Task: estimate the PET-OMAD-S (machine-learned potential) result for the (11-20) surface of ZrMoN2 (space group P-6m2) (8.8 Å film).
Answer: specific surface energy 2.31 J m⁻²

Q: What does PET-MAD-S 1.6 (machine-learned potential) give for the W (111) surface (space group Im-3m) (film thickness 21.1 Å)?
A: The specific surface energy is 4.00 J m⁻².
Experiment gives W (Im-3m) a mean surface energy of 2.8 J/m² (solid-vapor surface).